Relaxed structures from a DFT study of C2H5 adsorbed on Ru(0001) precovered with 1.9 chd per nm²

They can include metastable forms and reference structures, such as a clean host or a free molecule. Learned potentials proposed many of the starting structures, and made any amorphous part.

A slab (C20H29Ru100), relaxed in rev-vdW-DF2 with the first 50 atoms held:
149
Lattice="13.5531 0 0 -6.7765 11.7373 0 0 0 22.5" pbc="T T F"
Ru 0 1.565 6
Ru 2.711 1.565 6
Ru 5.421 1.565 6
Ru 8.132 1.565 6
Ru 10.842 1.565 6
Ru -1.355 3.912 6
Ru 1.355 3.912 6
Ru 4.066 3.912 6
Ru 6.777 3.912 6
Ru 9.487 3.912 6
Ru -2.711 6.26 6
Ru 0 6.26 6
Ru 2.711 6.26 6
Ru 5.421 6.26 6
Ru 8.132 6.26 6
Ru -4.066 8.607 6
Ru -1.355 8.607 6
Ru 1.355 8.607 6
Ru 4.066 8.607 6
Ru 6.776 8.607 6
Ru -5.421 10.955 6
Ru -2.711 10.955 6
Ru 0 10.955 6
Ru 2.711 10.955 6
Ru 5.421 10.955 6
Ru 1.355 0.782 8.138
Ru 4.066 0.782 8.138
Ru 6.777 0.782 8.138
Ru 9.487 0.782 8.138
Ru 12.198 0.782 8.138
Ru 0 3.13 8.138
Ru 2.711 3.13 8.138
Ru 5.421 3.13 8.138
Ru 8.132 3.13 8.138
Ru 10.843 3.13 8.138
Ru -1.355 5.477 8.138
Ru 1.355 5.477 8.138
Ru 4.066 5.477 8.138
Ru 6.777 5.477 8.138
Ru 9.487 5.477 8.138
Ru -2.711 7.825 8.138
Ru 0 7.825 8.138
Ru 2.711 7.825 8.138
Ru 5.421 7.825 8.138
Ru 8.132 7.825 8.138
Ru -4.066 10.172 8.138
Ru -1.355 10.172 8.138
Ru 1.355 10.172 8.138
Ru 4.066 10.172 8.138
Ru 6.777 10.172 8.138
Ru 0.001 1.57 10.267
Ru 2.723 1.56 10.293
Ru 5.405 1.555 10.292
Ru 8.138 1.571 10.297
Ru 10.846 1.564 10.275
Ru -1.36 3.91 10.253
Ru 1.347 3.925 10.277
Ru 4.073 3.909 10.258
Ru 6.772 3.915 10.282
Ru 9.493 3.917 10.261
Ru 2.697 6.249 10.272
Ru -2.71 6.256 10.275
Ru 0.001 6.261 10.255
Ru 5.424 6.255 10.29
Ru 8.131 6.252 10.266
Ru -4.074 8.607 10.279
Ru -1.344 8.621 10.29
Ru 1.346 8.61 10.262
Ru 4.065 8.612 10.284
Ru 6.767 8.613 10.26
Ru -2.705 10.941 10.268
Ru -5.415 10.951 10.258
Ru 0.001 10.956 10.252
Ru 2.709 10.953 10.262
Ru 5.411 10.962 10.262
Ru 1.332 0.829 12.306
Ru 6.792 0.791 12.332
Ru 9.495 0.791 12.334
Ru 2.693 3.102 12.313
Ru 5.409 3.12 12.324
Ru 8.147 3.132 12.335
Ru 0.001 3.171 12.324
Ru 10.857 3.164 12.322
Ru -1.314 5.468 12.328
Ru -2.659 7.802 12.313
Ru 0.01 7.803 12.325
Ru 2.69 7.85 12.323
Ru 5.397 7.811 12.313
Ru -4.092 10.182 12.343
Ru 1.372 10.151 12.317
Ru 12.196 0.83 12.398
Ru 6.769 5.448 12.41
Ru 1.403 5.476 12.422
Ru 4.028 5.473 12.354
Ru 9.547 5.512 12.373
Ru 8.161 7.805 12.364
Ru 4.075 10.13 12.381
Ru 6.746 10.172 12.359
Ru 4.021 0.78 12.456
Ru -1.302 10.14 12.479
H 7.039 0.917 14.234
H 3.684 5.363 14.268
C 2.535 5.516 14.279
C -3.107 11.218 14.349
H 9.781 0.695 14.376
H 8.193 3.469 14.398
C 9.503 6.24 14.434
C 8.383 7.229 14.443
C 6.146 10.365 14.439
C 13.08 0.071 14.475
C 7.059 6.64 14.488
C 4.723 9.903 14.46
C -2.057 10.209 14.519
H -4.153 10.869 14.508
C 3.964 0.871 14.626
C 11.968 0.968 14.581
C 6.853 5.221 14.588
C -0.688 10.617 14.59
H 0.529 0.478 14.688
H -3.087 6.731 14.675
H 6.213 7.297 14.731
H 2.589 7.696 14.651
H 4.662 8.835 14.731
H 2.212 4.597 14.8
H 3.111 1.491 14.926
H 12.224 1.994 14.866
H 5.847 4.931 14.913
H -2.352 9.222 14.885
H 0.017 9.861 14.949
C 6.427 0.307 14.987
H 8.513 8.169 15.001
H 6.893 9.788 15.007
C 10.631 0.472 15.098
C 7.964 4.325 15.108
C 2.286 6.748 15.152
C 5.223 1.143 15.423
H 5.476 2.216 15.378
H 10.121 4.377 15.385
C 9.267 5.073 15.399
H 1.215 6.852 15.381
H 2.812 10.33 15.421
C 3.846 10.716 15.417
H 7.175 0.271 15.803
H 10.34 1.065 15.987
H 7.612 3.798 16.016
H 2.85 6.703 16.104
H 9.201 5.49 16.427
H 4.247 10.581 16.444
H 5.007 0.913 16.487

A slab (C20H29Ru100), relaxed in rev-vdW-DF2 with the first 50 atoms held:
149
Lattice="13.5531 0 0 -6.7765 11.7373 0 0 0 22.5" pbc="T T F"
Ru 0 1.565 6
Ru 2.711 1.565 6
Ru 5.421 1.565 6
Ru 8.132 1.565 6
Ru 10.842 1.565 6
Ru -1.355 3.912 6
Ru 1.355 3.912 6
Ru 4.066 3.912 6
Ru 6.777 3.912 6
Ru 9.487 3.912 6
Ru -2.711 6.26 6
Ru 0 6.26 6
Ru 2.711 6.26 6
Ru 5.421 6.26 6
Ru 8.132 6.26 6
Ru -4.066 8.607 6
Ru -1.355 8.607 6
Ru 1.355 8.607 6
Ru 4.066 8.607 6
Ru 6.776 8.607 6
Ru -5.421 10.955 6
Ru -2.711 10.955 6
Ru 0 10.955 6
Ru 2.711 10.955 6
Ru 5.421 10.955 6
Ru 1.355 0.782 8.138
Ru 4.066 0.782 8.138
Ru 6.777 0.782 8.138
Ru 9.487 0.782 8.138
Ru 12.198 0.782 8.138
Ru 0 3.13 8.138
Ru 2.711 3.13 8.138
Ru 5.421 3.13 8.138
Ru 8.132 3.13 8.138
Ru 10.843 3.13 8.138
Ru -1.355 5.477 8.138
Ru 1.355 5.477 8.138
Ru 4.066 5.477 8.138
Ru 6.777 5.477 8.138
Ru 9.487 5.477 8.138
Ru -2.711 7.825 8.138
Ru 0 7.825 8.138
Ru 2.711 7.825 8.138
Ru 5.421 7.825 8.138
Ru 8.132 7.825 8.138
Ru -4.066 10.172 8.138
Ru -1.355 10.172 8.138
Ru 1.355 10.172 8.138
Ru 4.066 10.172 8.138
Ru 6.777 10.172 8.138
Ru 4.067 3.914 10.25
Ru -0.005 1.561 10.281
Ru 2.705 1.577 10.272
Ru 5.406 1.553 10.289
Ru 8.132 1.56 10.282
Ru 10.834 1.567 10.262
Ru -1.355 3.912 10.274
Ru 1.375 3.909 10.303
Ru 6.786 3.913 10.296
Ru 9.49 3.909 10.26
Ru 2.718 6.248 10.262
Ru -2.713 6.264 10.255
Ru 0.003 6.275 10.273
Ru 5.414 6.261 10.266
Ru 8.133 6.262 10.271
Ru -4.063 8.605 10.269
Ru -1.357 8.61 10.255
Ru 1.336 8.611 10.278
Ru 4.074 8.602 10.287
Ru 6.777 8.596 10.265
Ru 5.425 10.945 10.259
Ru -5.421 10.962 10.259
Ru -2.704 10.964 10.294
Ru -0.001 10.955 10.26
Ru 2.706 10.952 10.275
Ru 1.356 0.753 12.346
Ru 6.77 0.75 12.325
Ru 5.44 3.142 12.329
Ru 8.139 3.138 12.335
Ru -0.001 3.159 12.314
Ru -1.4 5.488 12.312
Ru 4.075 5.487 12.319
Ru 6.785 5.48 12.333
Ru 9.521 5.46 12.317
Ru -2.666 7.813 12.321
Ru 2.726 7.839 12.323
Ru -4.028 10.123 12.309
Ru -1.336 10.132 12.338
Ru 1.321 10.172 12.328
Ru 4.029 10.162 12.311
Ru 4.057 0.732 12.448
Ru 9.452 0.778 12.408
Ru 12.194 0.808 12.355
Ru 10.906 3.148 12.379
Ru 1.327 5.506 12.353
Ru 0.039 7.788 12.426
Ru 8.18 7.795 12.396
Ru 5.397 7.851 12.385
Ru 6.768 10.143 12.359
Ru 2.721 3.168 12.48
H 5.687 3.268 14.231
H 1.076 5.759 14.283
C 0.757 6.873 14.27
C 2.744 1.079 14.353
C 11.817 1.255 14.442
C 11.523 2.72 14.437
H 8.465 2.969 14.418
H 6.881 5.759 14.381
C 6.666 9.512 14.437
H 1.918 0.35 14.51
C 10.645 0.407 14.487
C 2.401 2.494 14.52
H 2.781 7.753 14.519
C 5.553 8.513 14.467
C 7.995 8.924 14.467
C 4.094 0.634 14.621
C 9.314 0.937 14.591
C 3.446 3.471 14.582
C 8.214 7.513 14.577
H -1.12 3.305 14.68
H 4.602 8.999 14.745
H -4.703 9.588 14.677
H 4.012 11.079 14.717
H -0.195 6.809 14.826
H 8.556 0.208 14.899
H 1.4 2.736 14.89
H 3.151 4.46 14.947
H 9.233 7.22 14.854
H -2.571 11.321 14.911
H 12.698 0.894 14.995
C 4.849 3.046 14.982
H 6.544 10.447 15.008
C 9.097 2.344 15.122
C 7.117 6.606 15.101
C 1.811 7.642 15.066
H 1.463 8.658 15.303
H 6.02 1.26 15.365
C 4.966 1.583 15.414
C 10.398 3.098 15.408
H 10.221 4.186 15.396
H 4.972 6.646 15.435
C 5.823 7.348 15.425
H 5.192 3.709 15.799
H 8.474 2.297 16.036
H 7.488 6.059 15.989
H 2.079 7.125 16.009
H 10.733 2.831 16.433
H 4.662 1.511 16.479
H 5.912 7.766 16.45

A slab (C20H29Ru100), relaxed in rev-vdW-DF2 with the first 50 atoms held:
149
Lattice="13.5531 0 0 -6.7765 11.7373 0 0 0 22.5" pbc="T T F"
Ru 0 1.565 6
Ru 2.711 1.565 6
Ru 5.421 1.565 6
Ru 8.132 1.565 6
Ru 10.842 1.565 6
Ru -1.355 3.912 6
Ru 1.355 3.912 6
Ru 4.066 3.912 6
Ru 6.777 3.912 6
Ru 9.487 3.912 6
Ru -2.711 6.26 6
Ru 0 6.26 6
Ru 2.711 6.26 6
Ru 5.421 6.26 6
Ru 8.132 6.26 6
Ru -4.066 8.607 6
Ru -1.355 8.607 6
Ru 1.355 8.607 6
Ru 4.066 8.607 6
Ru 6.776 8.607 6
Ru -5.421 10.955 6
Ru -2.711 10.955 6
Ru 0 10.955 6
Ru 2.711 10.955 6
Ru 5.421 10.955 6
Ru 1.355 0.782 8.138
Ru 4.066 0.782 8.138
Ru 6.777 0.782 8.138
Ru 9.487 0.782 8.138
Ru 12.198 0.782 8.138
Ru 0 3.13 8.138
Ru 2.711 3.13 8.138
Ru 5.421 3.13 8.138
Ru 8.132 3.13 8.138
Ru 10.843 3.13 8.138
Ru -1.355 5.477 8.138
Ru 1.355 5.477 8.138
Ru 4.066 5.477 8.138
Ru 6.777 5.477 8.138
Ru 9.487 5.477 8.138
Ru -2.711 7.825 8.138
Ru 0 7.825 8.138
Ru 2.711 7.825 8.138
Ru 5.421 7.825 8.138
Ru 8.132 7.825 8.138
Ru -4.066 10.172 8.138
Ru -1.355 10.172 8.138
Ru 1.355 10.172 8.138
Ru 4.066 10.172 8.138
Ru 6.777 10.172 8.138
Ru -4.064 8.619 10.245
Ru -5.41 10.956 10.245
Ru 2.707 10.954 10.242
Ru -0.001 1.567 10.269
Ru 2.718 1.564 10.292
Ru 5.418 1.551 10.283
Ru 8.122 1.557 10.29
Ru 10.853 1.563 10.279
Ru -1.356 3.919 10.256
Ru 1.349 3.923 10.287
Ru 4.056 3.917 10.261
Ru 6.783 3.914 10.284
Ru 9.488 3.919 10.289
Ru 2.702 6.248 10.274
Ru 5.429 6.249 10.299
Ru -2.724 6.252 10.283
Ru -0.01 6.259 10.254
Ru 8.122 6.262 10.267
Ru -1.344 8.605 10.277
Ru 1.353 8.602 10.267
Ru 4.071 8.607 10.278
Ru 6.781 8.607 10.281
Ru -2.703 10.956 10.266
Ru -0.013 10.95 10.261
Ru 5.414 10.959 10.259
Ru 1.347 0.79 12.318
Ru 9.495 0.789 12.323
Ru 2.668 3.097 12.311
Ru 5.446 3.144 12.323
Ru 8.16 3.088 12.319
Ru 10.851 3.137 12.321
Ru -0.003 3.165 12.329
Ru -1.31 5.457 12.326
Ru -2.689 7.841 12.323
Ru 0.018 7.825 12.32
Ru 2.689 7.85 12.322
Ru 5.404 7.81 12.316
Ru 1.389 10.137 12.305
Ru -4.083 10.174 12.306
Ru -1.318 10.152 12.35
Ru 6.797 0.762 12.427
Ru 12.201 0.823 12.403
Ru 6.785 5.448 12.362
Ru 9.485 5.428 12.445
Ru 1.4 5.48 12.422
Ru 4.042 5.498 12.361
Ru 4.07 10.126 12.38
Ru 6.748 10.18 12.356
Ru 4.036 0.829 12.474
Ru 8.143 7.86 12.456
H 5.438 3.433 14.217
H -2.301 7.907 14.17
H 3.69 5.343 14.266
C 2.533 5.444 14.278
H 9.803 0.689 14.391
C 8.217 5.827 14.363
C 4.735 9.889 14.445
C 6.154 10.359 14.429
C -1.115 11.514 14.365
C 13.089 0.066 14.468
C 4.302 0.253 14.543
H 7.37 5.123 14.523
C 7.914 7.25 14.515
C -4.559 8.192 14.52
H -0.939 10.419 14.497
C 6.78 0.662 14.598
C 11.977 0.959 14.587
C 4.058 1.664 14.57
C 9.553 5.341 14.616
H 0.541 0.466 14.682
H 4.687 8.814 14.705
H 2.242 4.493 14.763
H 2.569 7.592 14.77
H 7.705 0.158 14.9
H 3.06 1.969 14.904
H 12.231 1.984 14.878
H 9.632 4.291 14.919
H 6.932 7.524 14.912
C -3.166 7.729 14.913
H -4.806 9.199 14.873
H -3.241 11.279 14.868
C 5.177 2.607 14.972
H 6.887 9.794 15.024
C 10.645 0.452 15.11
C 2.247 6.626 15.211
H -2.039 5.921 15.308
C 6.468 1.907 15.403
H 7.315 2.614 15.357
C -3.082 6.273 15.377
H 1.168 6.719 15.404
H 2.826 10.305 15.417
C 3.86 10.691 15.413
H -2.8 8.4 15.714
H 4.809 3.257 15.788
H 10.361 1.031 16.009
H 2.772 6.521 16.18
H -3.364 6.233 16.45
H 4.264 10.545 16.438
H 6.358 1.609 16.466
